Computed values

Formula & Symmetry & System & Theory & Remark & Result & experiment \\
\hline
(0001)-oriented dhcp Co surface & - & film thickness 13.9 Å & DFT (PBEsol) & - & N(E) within ~0.2 eV of E$_F$ 0.871 states/eV per atom; spin polarization around the Fermi energy -63.41 %; max. atomic spin moment m$_s$ 1.666 μ_B & - \\
Al5PAs4 & R3m & (11-20) surface, 4.0 Å film & MS2 & - & VBM depth below vacuum 6.00 eV & - \\
HgZn$_7$SeS$_7$ & Pm & - & DFT (PBE) & - & mean atomic volume 21.4 Å³/atom & - \\
(001)-oriented orthorhombic WP surface & - & film thickness 9.3 Å & vdW-DF-cx & doubtful: it includes the strain energy of another functional's geometry & surface energy σ 2.67 J m-2 & - \\
2H-WSSe & P6$_3$mc & ultrathin sheet, 1 layer thick & DFT-LDA & doubtful & VBM depth below vacuum 5.33 eV & - \\
(010)-oriented BaS$_2$ surface & C2/c & film thickness 7.2 Å & HSE06@PBE & - & calculated minimum direct band gap 2.220 eV & - \\
Zr2CN & R-3m & (11-20) surface, 9.8 Å film & r2SCAN meta-GGA & - & calculated band-gap energy 0.00 eV & - \\
(11-20)-oriented wurtzite CdO surface & - & film thickness 7.3 Å & BLYP & doubtful: it includes the strain energy of another functional's geometry & surface energy σ 0.69 J m-2 & CdO (Fm-3m): mean surface energy 0.5 J/m² (rough surface enthalpy from heat of dissolution of powder, heat of solution calorimetry) \\